Computed values

| Crystal | System | Theory | Remark | Result |
|---|---|---|---|---|
| α-cristobalite SiO2(101) with 4.9 single silanols per nm² | reaction O-Co(C5H5)* + H2S → O-Co(SH)* + CpH (co-reactant's ligand exchange; following O-H* + CoCp2 → O-Co(C5H5)* + CpH; the grafted Co is bonded to one O and one OH of the surface), 1.63 nm² cell | rev-vdW-DF2//r2SCAN+rVV10 | r2SCAN+rVV10 missed its lab check on barriers; a higher saddle may lie on the way; a spin crossing wasn't calculated; its electronic state is in doubt; the reference surface isn't in its lowest form | E_TS − E(separated reactants) -0.56 eV |
| amorphous Si₄₀O₇₀ (SiOₓ, x = 1.75) | reaction Si-O + HCl → Si-Cl + H-O of one molecule with one Si-O bond, one reaction site chosen for its low-lying saddle point, scissile bond 1.65 Å, target Si with a first shell of 3 O and 1 Si, leaving O shared by 2 Si at an angle of 146° | r2SCAN+rVV10 | barely checked against measurements; the glass is a bond-switching model; probably about 0.2 eV too low, to judge by coupled cluster on molecules | transition-state energy relative to the gas-phase molecule and pristine glass 0.79 eV; activation barrier ΔE‡ referenced to the molecule's most stable precursor state at the bond 1.29 eV |
| chlorine-passivated Si(100)-2×1 surface with one chlorine atom on each dimer atom | etch step Cl(g) → Cl (on the site's own Si), with the surface's Ge-Si parted (the first reaction of Cl• near the Si-Si back bond of (*Ge)(*Si)SiCl2; once the site has reacted with 1 Cl2; Ge in place of one of the site's Si neighbours), computational cell spanning 1.18 nm² in the surface plane | RPBE//r2SCAN+rVV10 | r2SCAN+rVV10 missed its lab check on barriers; another bond may react more easily; includes the strain of a crowded layer; semilocal DFT tends to lower or remove radicals' barriers; without the halogen atom's spin-orbit coupling | energy of the transition state with respect to the infinitely separated reactants 0.09 eV |
| amorphous GeSe2 | reaction Ge-Se + HBr → Ge-Br + H-Se of one molecule with one Ge-Se bond, at one 2.39 Å bond picked for a low transition state, with the attacked Ge bonded to 4 Se, and the leaving Se to 2 Ge at an angle of 103° to the bond | rev-vdW-DF2 on r2SCAN+rVV10 geometries | barely checked against measurements; a learned potential made the glass; probably about 0.2 eV too low, to judge by coupled cluster on molecules; the highest of 3 saddles; a higher saddle may lie on the way; counted from a lower form of the glass | transition-state energy relative to the gas-phase molecule and pristine glass 0.05 eV |